gaseous TiCl4(NCMe), name: (acetonitrile)tetrachlorotitanium by binary-encounter-Bethe (BEB) theory on G0W0 levels//ωB97X-D3(BJ) (remark: not checked against measurements) → σ_ion (total, electron impact, 100 eV) 23.3 Å², σ_ion (total, electron impact, 200 eV) 18.2 Å², σ_ion (total, electron impact, 500 eV) 10.6 Å², σ_ion (total, electron impact, 1000 eV) 6.37 Å²